HfSi$_2$N$_3$ (space group #139) by DFT (PBEsol) → density 7.395 g/cm³, mean distance to the nearest neighbour 1.980 Å, lattice constant a 3.090 Å, lattice constant c 13.01 Å, mean distance from the Si site to its 6 nearest neighbours 2.154 Å
AuInO$_3$ (space group #15), biaxially strained by -2% in the (010) plane by DFT (PBE) → strain normal to the (010) plane 0.890 %
ZrTaNb$_2$N$_4$ (space group #166), at 4 GPa by DFT (PBEsol) → change in volume -1.220 %
TaNiSi (space group #216) by DFT (PBE) → lattice constant a 5.667 Å, density 9.769 g/cm³, mean distance to the nearest neighbour 2.454 Å
IrRuNi$_2$Si$_4$ (space group #6) by SevenNet-0 (machine-learned potential) (remark: without LO-TO splitting) → highest zone-center phonon 382 cm-1
AuBiSe$_2$ (space group #156), at 8 GPa by DFT (r2SCAN) → density of states within about 0.2 eV of the Fermi level 0.677 states/eV per atom
HfSSe (space group #156) by PBE+D3(BJ) (remark: without LO-TO splitting) → highest zone-center phonon 304 cm-1
Mg2PBr (space group R-3m) by MACE-MPA-0 (machine-learned potential) (remark: without LO-TO splitting) → highest zone-center phonon 292 cm-1
YSc$_2$InN$_4$ (space group #166) by DFT (PBEsol) → volume 12.3 Å³/atom
SnGe$_2$O$_6$ (space group #21) by DFT (LDA) (remark: doubtful: it includes the strain energy of another functional's geometry) → formation energy -1.66 eV/atom
rock-salt lanthanum monoarsenide, biaxially strained by -3.6% in the (001) plane by DFT (LDA) → lowest optical phonon at the zone centre (negative if imaginary) 96.01 cm⁻¹
InGa4AlAs6 (space group P3m1), -1.5% uniaxial strain along [0001], other dimensions held by DFT (PBEsol) → mean distance to the nearest neighbour 2.450 Å, shortest distance from As to its first shell of neighbours 2.429 Å, longest distance from As to its first shell of neighbours 2.602 Å
Al$_5$NP$_4$ (space group #44), -1.6% uniaxial strain parallel to [010] by PBE+D3 → hole mass (harmonic mean over directions) 0.426 m_e, energy relative to the unstrained cell 2.193 meV/atom, uniaxial stress, positive in tension -2.432 GPa
Zr$_4$C$_3$N (space group #221) by MACE-MPA-0 (machine-learned potential) → bulk modulus 269 GPa
Ba3BPO3 (space group P63/mmc) by DFT (PBEsol) (remark: without LO-TO splitting) → highest zone-center phonon 1185 cm-1
TiNbSe2Te2 (space group Pm) by MACE-MPA-0 (machine-learned potential) → lowest optical phonon at the zone centre (negative if imaginary) 74.56 cm⁻¹